compound, system, theory, remark, result
amorphous Ga-Zn oxide (Ga:Zn = 1:1), "Zn atom (bonded to 4 O; 2.11 Å from the defect) at an O vacancy holding one H (charge +1; as H on metal; the missing O was bonded to 1 Ga and 3 Zn; nearest metals Zn at 2.0 Å, Zn at 2.0 Å, Ga at 2.1 Å, Zn at 2.1 Å and Ga at 3.2 Å)", LAK on r2SCAN geometries, "such values missed their lab check; a learned potential made the glass; the sign means little, as η is near 1", quadrupole coupling C_Q of ⁶⁷Zn 23.1 MHz
amorphous Ga-Zn mixed oxide with a molar Ga-to-Zn ratio of 1:2, "Zn atom (bonded to 4 O; 1.68 Å from the defect) at an O vacancy (charge 0; the missing O was bonded to 4 Zn; nearest metals Zn at 1.7 Å, Zn at 1.8 Å, Zn at 2.0 Å, Zn at 3.1 Å and Zn at 3.3 Å)", r²SCAN, such values missed their lab check; a learned potential made the glass, quadrupole coupling C_Q of ⁶⁷Zn -18.1 MHz; field-gradient asymmetry η 0.55
amorphous InGaZnO_x (In/Ga/Zn molar ratio 1/2/1), "Zn atom (bonded to 4 O and 1 H; to 6 O without the defect; 2.05 Å from the defect) at an O vacancy holding two H (charge 0; as two H on metals; the missing O was bonded to 2 Ga and 1 Zn; nearest metals Ga at 1.7 Å, Zn at 2.6 Å, Ga at 2.6 Å, Ga at 3.1 Å and Ga at 3.1 Å)", LAK on r2SCAN geometries, such values missed their lab check; a learned potential made the glass; includes a lasting rearrangement of the glass, quadrupole coupling C_Q of ⁶⁷Zn 19.0 MHz
amorphous In-Ga-Zn oxide (In:Ga:Zn = 5:1:6), "Zn atom (bonded to 4 O; 3.32 Å from the defect) at an O vacancy with one H 2.7 Å away (charge -1; as H on metal; the missing O was bonded to 1 In and 3 Zn; the metals nearest to the vacant site are Zn at 1.6 Å, Zn at 1.8 Å, In at 2.0 Å, Zn at 2.2 Å and Zn at 3.1 Å)", HSE06 on r2SCAN geometries, "such values missed their lab check; a learned potential made the glass; it may ionize in a larger cell; metals trap two of the electrons, and in HSE06 such forms are almost never as stable as charge +1", quadrupole coupling C_Q of ⁶⁷Zn 25.6 MHz
amorphous In-Zn oxide (In:Zn = 1:3), "Zn atom (neighbours O at 2.00, 2.02 and 2.08 Å; H at 1.62 Å; nearest metal Zn at 2.68 Å; 1.62 Å from the defect) at an O vacancy with one H 3.0 Å away (charge -1; as H on metal; the missing O was bonded to 1 In and 3 Zn; the metals nearest to the vacant site are Zn at 1.4 Å, Zn at 1.5 Å, In at 2.1 Å, Zn at 2.5 Å and Zn at 3.2 Å)", r²SCAN, "such values missed their lab check; a learned potential made the glass; it may ionize in a larger cell; metals trap two of the electrons, and in HSE06 such forms are almost never as stable as charge +1", quadrupole coupling C_Q of ⁶⁷Zn 28.2 MHz; field-gradient asymmetry η 0.30
amorphous InGaZnO_x (In/Ga/Zn molar ratio 3/1/1), "Zn atom (bonded to 4 O; 3.49 Å from the defect) at interstitial H (charge -1; as H on metal; nearest metals Zn at 1.6 Å, In at 1.9 Å, In at 2.3 Å, Zn at 3.0 Å and Zn at 3.5 Å)", HSE06 on r2SCAN geometries, such values missed their lab check; a learned potential made the glass; usually not the lowest form at this charge, quadrupole coupling C_Q of ⁶⁷Zn -16.6 MHz
amorphous InGaZnO_x (In/Ga/Zn molar ratio 3/1/2), "Zn atom (neighbours O at 1.91, 1.95 and 2.07 Å; H at 1.65 Å; nearest metal Zn at 2.72 Å; 1.65 Å from the defect) at an O vacancy with one H 2.8 Å away (charge -1; as H on metal; the missing O was bonded to 2 In, 1 Ga and 1 Zn; the metals nearest to the vacant site are In at 1.5 Å, In at 2.1 Å, Zn at 2.2 Å, Ga at 2.2 Å and Ga at 3.4 Å)", LAK on r2SCAN geometries, "such values missed their lab check; a learned potential made the glass; metals trap two of the electrons, and in HSE06 such forms are almost never as stable as charge +1", quadrupole coupling C_Q of ⁶⁷Zn 27.8 MHz; field-gradient asymmetry η 0.26
amorphous Ga-Zn mixed oxide with a molar Ga-to-Zn ratio of 1:5, "Zn atom (bonded to 3 O; to 4 O without the defect; 1.51 Å from the defect) at an O vacancy (charge 0; the missing O was bonded to 4 Zn; nearest metals Zn at 1.5 Å, Zn at 1.8 Å, Zn at 1.9 Å, Zn at 2.5 Å and Zn at 3.3 Å)", r²SCAN, such values missed their lab check; a learned potential made the glass, quadrupole coupling C_Q of ⁶⁷Zn -16.1 MHz; field-gradient asymmetry η 0.28